Sb in place of one Al atom in the top plane of the Al/Sc-terminated Al3Sc(111) surface | rev-vdW-DF2 (remark: this method missed its lab check on pure metals) | reaction energy of Sb-for-Al substitution by SbH₃ gas, with 3/2 H₂(g) and solid Al as by-products: -2.37 eV | segregation energy relative to the equivalent site 4.9 Å below the surface (negative if this site is favored): -1.36 eV
reaction of gaseous PtCl₂(CO)₂ with 3 SiH₂Cl₂(g) to give solid PtSi, 2 SiCl₄(g), 2 CO(g) and 3 H₂(g) | rev-vdW-DF2 (remark: this method missed its lab check, putting depositions too far uphill) | E_elec(products) − E_elec(reactants): -1.91 eV | free energy change of the reaction at 200 °C, 1 bar of each gas: -3.52 eV | free energy change of the reaction at 300 °C, 1 bar of each gas: -3.81 eV | free energy change of the reaction at 400 °C, 1 bar of each gas: -4.10 eV
TiNCl₃(a) → TiNCl₂(a) + Cl(a) on TiN(100)-N/Ti | rev-vdW-DF2 (remark: this method puts whole depositions too far uphill) | energy change of the surface reaction, each species adsorbed on its own: 0.31 eV
reactant-side complex (gas-phase oxidative addition, PtCl₂(CO) + NH₃ → PtH(NH₂)Cl₂(CO)), singlet | ωB97M-V//ωB97X-D3(BJ) (remark: not checked against measurements) | enthalpy minus the summed enthalpies of the isolated reactants, all at 298 K: -205.4 kJ/mol
vanadium disilicide (VSi₂) in P6₂22, point defect Ti_V | PBEsol + defect scattering theory (remark: not checked against measurements; only the initial slope, as a whole at.% may add far less) | orientationally averaged specific residual resistivity (dilute limit): 18.0 μΩ cm per at.%
nickel replacing one molybdenum atom 4.6 Å below the tetragonal MoSi₂(110) surface terminated by molybdenum and silicon | BEEF-vdW on rescaled rev-vdW-DF2 geometries (remark: the same calculation in rev-vdW-DF2 missed its lab check on pure metals) | Ni-for-Mo replacement energy (reference states: ferromagnetic solid for Ni, elemental solid for Mo): 2.16 eV
gas-phase reaction Al(CH3CH(CH3)O)Cl2 → Al(CH3CHO)Cl2 + CH3 | a collision-limit estimate on PBE0-D3(BJ) with Lindemann falloff (remark: not checked against measurements) | lg(k_upper / s⁻¹) at 300 °C, 100 Pa of N₂: -12.3
Co(CO)₃(a) → Co(CO)₂(a) + CO(a) on the cobalt (0001) surface | harmonic transition-state theory on optB88-vdW//rev-vdW-DF2 (remark: the same calculation in rev-vdW-DF2 missed its lab check on barriers; a ligand is bound by another atom than usual; the program warned about an electronic state) | base-10 logarithm of the forward reaction rate constant in s⁻¹ at 200 °C: 10.6 | base-10 logarithm of the forward reaction rate constant in s⁻¹ at 300 °C: 10.9 | base-10 logarithm of the forward reaction rate constant in s⁻¹ at 400 °C: 11.1
β-Ga2O3 (C2/m) with I on 2.78% of the O sites (1.6×10²¹ cm⁻³), periodic array of neutral dopants, site beside 3 Ga (1 of them tetrahedral), at the undoped r2SCAN lattice, no spin-orbit coupling | TASK on r2SCAN geometries (remark: the same calculation in HSE06 missed its lab check; forms that distort the whole host were lower) | electron optical effective mass along a from the rigid bands of the pristine host at equal carrier density: 0.517 m_e | Drude optical mass parallel to b for the undoped host bands rigidly filled with the same number of conduction electrons: 0.482 m_e | optical effective mass perpendicular to the ab plane of the undoped host in the rigid-band approximation at the same electron concentration: 0.480 m_e
reaction RuF5(g) + 5/2 H2(g) → Ru(s) + 5 HF(g) | CCSD(T) with measured sublimation enthalpies | ΔHr at 298 K: -6.14 eV
interstitial-type H defect near the boundary of non-crystalline SiO₂ on non-crystalline InGaZnO₄, 4.1 Å into the amorphous SiO2 from interface 2, bonded to 1 O at charge +1, bonded to 1 Si at charge -1 | r2SCAN (remark: one site in one model; one charge is only metastable; the same calculation in HSE06 missed its lab check) | +1/0 CTL referenced to the VBM of amorphous InGaZnO₄: 3.72 eV
H₂PO₄⁻-induced splitting of the Si–N bond of the water-solvated silicon nitride cluster Si(NH₂)₂F-NHSiH₃, 3 further explicit waters, etchant at 1 mol/L, associative path | r2SCAN-D4/SMD//B3LYP-D4 (remark: this method missed its lab check) | ΔG of the reactant complex vs. separated reactants (25 °C): 9.8 kJ/mol | free energy of TS1 (Si–O formation with H transfer) relative to the isolated reactants at 25 °C: 20.9 kJ/mol | free-energy difference at 25 °C (first intermediate, an adduct, minus separated reactants): -37.3 kJ/mol | G_rel of the 2nd TS (H transfer, 25 °C, reference: reactants at infinite separation): -14.6 kJ/mol | Gibbs free energy of the second intermediate (adduct) relative to the separated reactants at 25 °C: -19.2 kJ/mol
gas-phase dissociative electron attachment e⁻ + Ti(OMe)2 → Ti(OMe)⁻ + OCH3 | r2SCAN-D4//ωB97X-D3(BJ) (remark: not checked against measurements) | 0 K thermochemical limit for the reaction: 4.27 eV
beta-trisilicon tetranitride in P6₃/m, point defect B_Si, net spin 1 μB at charge 0 and 0 μB at charge -1 | HISS (remark: from an extrapolated curve; such barriers missed their lab check, and real ones can be far lower) | hole capture barrier Eb (classical, CCD, initial charge state q = -1): 0.03 eV
the reaction Mo((CH3)3CN)2(N(CH3)2)(NH3)* → Mo((CH3)3CN)2(N(CH3)2)(NH2)* + H* on Mo/N-terminated β-Mo2N(001) | rev-vdW-DF2 (remark: this method puts whole depositions too far uphill; the program warned about an electronic state) | energy change of the surface reaction, each species adsorbed on its own: -1.46 eV
amorphous In-Ga oxide (In:Ga = 1:5), O atom (bonded to 1 In and 3 Ga; 3.89 Å from the defect) at interstitial H (charge +1; as a hydroxyl; nearest metals Ga at 2.4 Å, Ga at 2.6 Å, In at 2.7 Å, Ga at 2.9 Å and Ga at 3.6 Å) | r2SCAN (remark: such values missed their lab check; a learned potential made the glass) | nuclear quadrupole coupling constant C_Q of ¹⁷O: -2.68 MHz | EFG asymmetry parameter η: 0.68
gaseous Cl2, name: chlorine | ωB97M-V//ωB97X-D3(BJ) | Cl 3p character of the vertically ionized orbital: 100 % | rms radius of the hole orbital for vertical ionization: 1.5 Å
Si3N4 on Si(001), N atom (bonded to 3 Si at 1.76 to 1.80 Å; 0.4 Å into the Si from the interface) in a stack | HSE06 (remark: one small model of the interface) | ground-state intrinsic atomic orbital (IAO) charge on the nitrogen atom: -1.06 e
underdense amorphous InGaZnO₄ of density 5.53 g/cm³, In atom (bonded to 5 O; to 6 O without the defect; 2.42 Å from the defect) at an O vacancy holding one H (charge +1; as H on metal; the missing O was bonded to 3 In and 1 Ga; nearest metals Ga at 1.9 Å, In at 2.3 Å, In at 2.4 Å, In at 2.5 Å and In at 3.0 Å) | HSE06 on r2SCAN geometries (remark: such values missed their lab check, which had only other elements; a learned potential made the glass) | ¹¹⁵In quadrupolar coupling constant C_Q: 237 MHz
p(2×2) buckled-dimer reconstruction of clean Si(100), band of the Si-Cl stretch of Cl bonded to Si (mixed with the motion of the slab's own bonds; one mode per cell) at the reacting site after the step SiMe3Cl → SiMe3* + Cl*, 1.2 nm² cell | PBEsol (remark: the product may have lower forms) | harmonic vibrational wavenumber ν̃: 500 cm^-1
clean (1̄11)-oriented monoclinic HfO₂ surface, C atom (bonded to O and Mo, and to O of the surface) of intact adsorbed Mo(CO)6, coverage 0.76 per nm² | r2SCAN on r2SCAN+rVV10 geometries (remark: less sure, as electrons probably drifted into a level that the hole pulls down) | Bader charge on core-ionised C, counting the hole's positive charge: 0.39 e | adsorbate Bader electron gain in the core-hole state (overstates charge transfer): 0.69
gaseous MoCl5(SMe2)⁻, triplet, anion of: pentachloro(dimethyl sulfide)molybdenum | r2SCAN-D4//ωB97X-D3(BJ) (remark: the singlet is spin-contaminated, so the true gap is probably about twice this) | singlet–triplet splitting ΔEST (singlet minus triplet, no ZPE): 0.36 eV
the reaction chain-C6* → CCCC* + C2* on Rh(111), chain-C6: a chain of bare carbon atoms | r2SCAN+rVV10//rev-vdW-DF2 (remark: not checked against measurements; the slab's lower magnetic state isn't used) | energy change of the surface reaction, each species adsorbed on its own: 0.20 eV
Al(C₂H₅)(CH₃) adspecies on the Al termination of Al₃Ta(110) | rev-vdW-DF2 (remark: this method missed its lab check) | formation energy referenced to solid Al and gas-phase CH₄ and H₂: 1.40 eV
layered hexagonal (held flat) Al0.75Sc0.25N with Y on 8.33% of the cation sites, clamped to the wurtzite phase's (0001) plane at +1% biaxial strain, one quasi-random Al32Sc12Y4N48 cell | LDA (remark: not checked against measurements) | lattice parameter a: 3.298 Å | c lattice parameter: 4.441 Å
asymmetric 35° grain boundary (4 -7 7)/(-8 -3 3) in D022 Al3Ti | r2SCAN (remark: without spin, though a magnetic state lies lower) | largest interstitial site radius, center to nearest nucleus: 2.33 Å
the aqueous conversion of [Zn(C6H5O3)(H2O)4]⁺ (octahedral, singlet, ligand bound by 1 carbonyl O and 1 phenolic O) to [Zn(C6H5O3)(H2O)2]⁺ (tetrahedral, singlet, ligand bound by 1 carbonyl O and 1 phenolic O), balanced by liquid water; ligand, in any protonation state: maltolate | PBE0-D3(BJ)/SMD//B3LYP-D4 with no outer waters (remark: not checked against measurements) | standard-state Gibbs free energy change (25 °C): 13.5 kJ/mol
Ir(111) with one fcc-bound O atom per four top-layer Ir atoms (2×2 periodicity), surface Ir atom (bonded to O and 9 Ir, and to Ru of the adsorbate; 1.1 Å below the adsorbate-free surface's top heavy atom; one of 3 alike) beside the adsorbed product of the step RuCp2 → Ru(C5H5)* + C5H5*, coverage 0.98 per nm² | r2SCAN ΔSCF on r2SCAN+rVV10 geometries (remark: its lab check passed, but had no case like this; the product may have lower forms) | BE(Ir 4f7/2) relative to the Fermi edge with single-line experimental calibration: 60.85 eV | Ir 4f7/2 core-level shift with respect to the substrate line: 0.04 eV | Ir 4f7/2 CLS in the initial-state approximation, relative to the substrate peak: 0.00 eV | final-state term of ΔEB(Ir 4f7/2) relative to the substrate peak: 0.04 eV
single gas-phase pair of neutral Al and Hf atoms, lowest electronic state found, classical scattering by the repulsive part of the potential, Hf striking Al at rest, by laboratory energy | scalar-relativistic r2SCAN (remark: not checked against measurements) | nuclear stopping cross-section Sn(E) at E = 762 eV: 680 eV Å² | nuclear stopping cross-section Sn(E) at E = 2285 eV: 1210 eV Å² | nuclear stopping cross-section Sn(E) at E = 7615 eV: 2050 eV Å² | nuclear stopping cross-section Sn(E) at E = 22846 eV: 3110 eV Å²
the hcp Ru(0001) / fcc Rh(111) junction, the lowest in energy of 3 small samples, listed from the bottom up, strained by up to 0.3%, close-packed rows parallel, with about 25% of the atoms exchanged at random between the two interfacial planes | PBEsol (remark: the same calculation in r2SCAN missed its lab check; the mixing is imposed, and needn't be stable) | interfacial work of adhesion between the Ru underlayer and the Rh overlayer, with the demixing contribution included: 5.52 J/m^2
CH2NH adsorbed on Si-terminated Mo5Si3(110) | RPBE//rev-vdW-DF2 (remark: the same calculation in rev-vdW-DF2 missed its lab check on binding energies) | ΔG of adsorption at 200 °C and a pressure of 10 Pa, harmonic adsorbate model: 0.02 eV | ΔG of adsorption at 300 °C and a pressure of 10 Pa, harmonic adsorbate model: 0.30 eV | ΔG of adsorption at 400 °C and a pressure of 10 Pa, harmonic adsorbate model: 0.58 eV
ordered Hf₀.₅Zr₀.₅O₂ in P2₁, point defect Cᵢ, an ordered alloy, in the growth that favours it most, with chemical potentials relative to the elements of 0 eV for C | r2SCAN with HSE06 band edges (remark: a lower state may be missing; an unsure finite-size correction; not checked against measurements) | formation energy in the +4 charge state with the Fermi level at the valence band maximum: -5.48 eV